BeHgS2 in P-4m2, -0.75% uniaxial strain along [001] / vdW-DF3-opt2 / mean atomic volume 19.4 Å^3/atom
As2Se3 (arsenic triselenide) in No. 164, +0.8% biaxial strain in the (0001) plane / r²SCAN+D3(BJ) (remark: without LO-TO splitting) / highest-frequency Γ mode without LO–TO splitting 255 cm^-1
Cs3NaS in No. 221 / SOGGA (remark: doubtful: the gap is so narrow that the bands may be inverted) / directional harmonic mean hole mass ⟨1/m_h*⟩⁻¹ 0.856 m_0
TiMo3 in Immm / HSE06 / DOS within ~0.2 eV of E_F 0.448 states/eV per atom / average Fermi velocity 6.168 10⁵ m/s